| compound | symmetry | functional | calculated electronic band gap [eV] |
|---|---|---|---|
| GeClF | P2_12_12_1 | HSE06 | 4.83 |